DFT results

## La₂AlSi₂ (space group P4/mbm), neutral La_Al, 30-atom cell, from the pure elements
PET-OMAD-S (machine-learned potential) results
E_f: 0.7 eV

## CaLaPd₂As₂ (space group P3̄m1), neutral v_Ca, 24-atom cell, from the pure elements
optB88-vdW results
remark: doubtful: it includes the strain energy of another functional's geometry
E_f: 4.1 eV

## Pb3SnSSe3 (space group P1), neutral S-on-Pb antisite (site 2 of 3), 32-atom cell, from the pure elements
DFT (r2SCAN) results
E_f: 2.3 eV

## InGa₃Al₃Sb₇ (space group Imm2), neutral Al_Ga (site 3 of 3), 28-atom cell, from the pure elements
DFT (r2SCAN) results
E_f: -0.1 eV

## MgIn7 (space group Fm-3m), neutral Mg interstitial, 32-atom cell, Mg-rich
optPBE-vdW results
remark: doubtful: it includes the strain energy of another functional's geometry
E_f: 1.1 eV

## beta-PtO₂, neutral v_Pt, 24-atom cell, O-rich
MACE-MPA-0+D3(BJ) (machine-learned potential) results
E_f: 1.7 eV

## YAuSi (space group P31m), neutral v_Si (next to 6 Au and 3 Y), 27-atom cell, from the pure elements
DFT (r2SCAN) results
E_f: 0.7 eV

## Ti₃Pt₃GeSi₂ (space group Imm2), neutral v_Ti (site 2 of 2), 36-atom cell, from the pure elements
r²SCAN+rVV10 results
E_f: 4.8 eV

## InSbSSe₂, neutral v_Se (next to 3 Sb) in a sheet, 35-atom cell, from the pure elements
DFT (r2SCAN) results
E_f: 1.5 eV

## CaIn2PbBr6 (space group R3), neutral In vacancy (site 1 of 2), 30-atom cell, from the pure elements
DFT-LDA results
remark: doubtful: it includes the strain energy of another functional's geometry
E_f: 1.6 eV

## Be₃HgZn₂Te₆ (space group P3m1), neutral v_Te (next to 3 Be and 1 Hg), 36-atom cell, from the pure elements
SevenNet-l3i5 (machine-learned potential) results
remark: doubtful: a label or description may not fit the structure that was computed
E_f: 1.6 eV

## Ca₃Mg₇In₄ (space group P1̄), neutral Ca_Mg (next to 2 Ca, 3 In and 5 Mg), 28-atom cell, from the pure elements
vdW-DF results
remark: doubtful: it includes the strain energy of another functional's geometry
E_f: 0.3 eV

## Mg₂Cd₅Se₂Te₅ (space group Cm), neutral Se_Cd (site 4 of 5), 42-atom cell, from the pure elements
DFT (PBEsol) results
remark: doubtful: it relaxed to a cell whose proportions differ from the given one's by over 8%
E_f: 2.0 eV

## CsBe₂I₅ (space group C2), neutral v_I (site 2 of 3), 32-atom cell, from the pure elements
DFT (r2SCAN) results
remark: doubtful: it includes the strain energy of another functional's geometry
E_f: 3.4 eV

## Cr₂TiHf₂N₅ (space group R3̄m), neutral Cr_Ti, 40-atom cell, from the pure elements
DFT (r2SCAN) results
E_f: 2.6 eV

## HfPtNi₄ (space group F4̄3m), neutral v_Hf, 24-atom cell, from the pure elements
rMS-RPBEl results
remark: doubtful: it includes the strain energy of another functional's geometry
E_f: 6.4 eV

## Cd₂HgS₃ (space group P6₃mc), neutral Hᵢ, 36-atom cell, from the pure elements
DFT (PBEsol) results
E_f: 1.1 eV

## V₂Mn₃Ru₃ (space group R3m), neutral Va_Mn (next to 1 Mn, 7 Ru and 6 V), 32-atom cell, from the pure elements
r²SCAN+rVV10 results
remark: doubtful
E_f: 1.9 eV

## Ga4AlAs2Sb3 (space group Cm), neutral Sb vacancy (next to 4 Ga), 30-atom cell, from the pure elements
SCAN+rVV10 results
remark: doubtful: it includes the strain energy of another functional's geometry
E_f: 3.1 eV

## La₂Au₃AgAl₄ (space group P4̄m2), neutral v_Au (5-fold site), 30-atom cell, from the pure elements
SevenNet-l3i5 (machine-learned potential) results
E_f: 2.1 eV

## Rb₂Ba₃Cu₂Sb₂S₁₀ (space group C2/m), neutral Sb_S (next to 1 Cu and 1 S), 38-atom cell, from the pure elements
hybrid DFT (HSE06) results
remark: doubtful: it includes the strain energy of another functional's geometry
E_f: 1.8 eV

## NaBaTa2O6 (space group Cmmm), neutral Na-on-Ta antisite, 30-atom cell, from the pure elements
DFT (PBEsol) results
E_f: 4.6 eV

## MgCd₂HgTe₄ (space group I4̄2m), neutral Hg_Mg, 40-atom cell, from the pure elements
DFT-LDA results
remark: doubtful: it includes the strain energy of another functional's geometry
E_f: 1.3 eV

## Ti2NbC2N (space group I4mm), neutral C interstitial, 30-atom cell, from the pure elements
DFT (PBEsol) results
E_f: 4.4 eV